compound; case; functional; remark; harm. freq. [1/cm]
α-cristobalite SiO2(101) with 4.9 single silanols per nm²; "band of the symmetric Ir-C stretch of CH bonded to two C and Ir (mixed with the skeletal bend at CH bonded to two C and Ir; one mode per cell) at the reacting site after the step O-H* + Ir(EtCp)(cod) → O-Ir(cod)* + EtCpH (cod = 1,5-cyclooctadiene), 1.6 nm² cell"; rev-vdW-DF2; "such values missed their lab check in r2SCAN+rVV10; the product may have lower forms"; 546